rhombohedral Eu3HgSTe3 (R3m), +3% biaxial strain in the (11-20) plane, other dimensions held by GGA-PBEsol -> density of electronic states g(E) within roughly 0.2 eV on either side of the Fermi level 2.194 states/eV per atom, spin polarization P close to the Fermi level 91.96 %, highest spin moment of any atom 6.807 μ_B, strain energy 15.29 meV/atom, average in-plane stress (tensile positive) 2.540 GPa
RhSn2 (I4/mcm), +2% biaxial strain in the (001) plane by GGA-PBEsol -> density of electronic states g(E) within roughly 0.2 eV on either side of the Fermi level 0.375 states/eV per atom, average in-plane stress (tensile positive) 4.359 GPa
cubic Ca-Cu-In compound CaCu4In (F-43m), at 2 GPa by MS1 -> density of electronic states g(E) within roughly 0.2 eV on either side of the Fermi level 0.453 states/eV per atom
monoclinic Pb2W2N5 (lead tungsten nitride) (C2/m) by MS-PBEl -> density of electronic states g(E) within roughly 0.2 eV on either side of the Fermi level 0.357 states/eV per atom
orthorhombic Ta2Si2CGe3 (Cmm2) by r²SCAN+rVV10 -> density of electronic states g(E) within roughly 0.2 eV on either side of the Fermi level 0.536 states/eV per atom
rhombohedral ScTi2NiO6 (scandium titanium nickel oxide) (R3) by GGA-PBEsol -> density of electronic states g(E) within roughly 0.2 eV on either side of the Fermi level 0.500 states/eV per atom, spin polarization P close to the Fermi level -94.57 %, highest spin moment of any atom 1.179 μ_B
orthorhombic CoMnO2F2 (Cmmm), on the lattice of CrMnO2F2 by r²SCAN -> density of electronic states g(E) within roughly 0.2 eV on either side of the Fermi level 0.307 states/eV per atom, spin polarization P close to the Fermi level 9.72 %, highest spin moment of any atom 3.524 μ_B
cubic Zn-Cu compound ZnCu7 (Fm-3m) by OFR2 -> density of electronic states g(E) within roughly 0.2 eV on either side of the Fermi level 0.310 states/eV per atom
tetragonal V-Ru compound VRu3 (I4/mmm), on the lattice of VNi3 by N12 -> density of electronic states g(E) within roughly 0.2 eV on either side of the Fermi level 0.807 states/eV per atom, ⟨vF⟩ 5.723 10⁵ m/s
trigonal In4NPAs2 (P3m1), at 1 GPa by LDA -> density of electronic states g(E) within roughly 0.2 eV on either side of the Fermi level 0.098 states/eV per atom
TiTaSe4 (C2/m) by rev-vdW-DF2 -> density of electronic states g(E) within roughly 0.2 eV on either side of the Fermi level 0.465 states/eV per atom
trigonal Co-Ni-Cu-Sn compound CoNi2CuSn4 (P3m1), +1.12% shear strain between [0001] and [11-20] by LDA -> density of electronic states g(E) within roughly 0.2 eV on either side of the Fermi level 0.575 states/eV per atom, strain energy 0.586 meV/atom, shear stress τ 1.021 GPa
V4MoIr5 (P4/mmm) by optB88-vdW -> density of electronic states g(E) within roughly 0.2 eV on either side of the Fermi level 1.025 states/eV per atom
cubic Nb-Co-Ir compound NbCo2Ir (Fm-3m), on the lattice of NbCo2Al by AM05+SOC -> density of electronic states g(E) within roughly 0.2 eV on either side of the Fermi level 1.911 states/eV per atom, highest spin moment of any atom 0.926 μ_B, highest atom-resolved orbital moment mL in absolute value 0.135 μ_B
ZrTaGa4 (P6/mmm) by HSE12 -> density of electronic states g(E) within roughly 0.2 eV on either side of the Fermi level 0.624 states/eV per atom
Cd3SeTe2 (I4/mmm), at 3 GPa by LDA -> density of electronic states g(E) within roughly 0.2 eV on either side of the Fermi level 0.386 states/eV per atom
rhombohedral Ir-Pt compound Ir2Pt3 (R-3m) by r²SCAN -> density of electronic states g(E) within roughly 0.2 eV on either side of the Fermi level 1.234 states/eV per atom
trigonal Ta3MoN2 (tantalum molybdenum nitride) (P3m1), +1.5% biaxial strain in the (0001) plane by HSE -> density of electronic states g(E) within roughly 0.2 eV on either side of the Fermi level 0.413 states/eV per atom, strain energy 5.612 meV/atom, average in-plane stress (tensile positive) 5.194 GPa
orthorhombic MgZr3Ir2NiGa2 (Amm2) by SOGGA -> density of electronic states g(E) within roughly 0.2 eV on either side of the Fermi level 0.581 states/eV per atom
cubic Nb-Ni compound NbNi2 (Fd-3m), +0.8% biaxial strain in the (001) plane by r²SCAN -> density of electronic states g(E) within roughly 0.2 eV on either side of the Fermi level 1.662 states/eV per atom, strain energy 1.330 meV/atom, average in-plane stress (tensile positive) 2.367 GPa
Pb2C (Fm-3m) by GGA-PBEsol -> density of electronic states g(E) within roughly 0.2 eV on either side of the Fermi level 0.149 states/eV per atom
tetragonal Ta-Ni compound Ta2Ni (I4/mmm) by GGA-PBEsol -> density of electronic states g(E) within roughly 0.2 eV on either side of the Fermi level 0.946 states/eV per atom, ⟨vF⟩ 3.869 10⁵ m/s, elastic tensor component C11 268.9 GPa, elastic tensor component C12 183.1 GPa, elastic tensor component C13 186.4 GPa, elastic tensor component C33 313.5 GPa
tetragonal Pd2HfGe2 (palladium hafnium germanide) (I4/mmm), on the lattice of Co2HfGe2 by GGA-PBEsol -> density of electronic states g(E) within roughly 0.2 eV on either side of the Fermi level 0.474 states/eV per atom
Fe3Co3Cu4 (P3m1) by GGA-PBEsol -> density of electronic states g(E) within roughly 0.2 eV on either side of the Fermi level 0.824 states/eV per atom, spin polarization P close to the Fermi level -33.55 %, highest spin moment of any atom 2.272 μ_B